Simulation summary

compound	functional	remark	result
P63/mmc Zr3Al3C5(0001) on Pnma SrSnO3(010)	r2SCAN+rVV10	this method failed a lab check: work of separation	work of separation 3.06 J/m²
Pm-3m CoGa(110) on P-3m1 MgI2(0001)	r2SCAN+rVV10	this method failed a lab check: work of separation	work of separation 0.271 J/m²
Nb2C(01−11) (anti-CdI2 type)–Cr(110) interface	r2SCAN+rVV10	-	work of separation 3.86 J/m²; adhesion work (no more than twice the surface energy of the metal) 3.86 J/m²; contact angle θ 76.6 °; interfacial distance 2.02 angstrom
orthorhombic MgSiN2(120) with a D0a Cu3Al(001) overlayer	r2SCAN+rVV10	this method failed a lab check: work of separation	work of separation 2.41 J/m²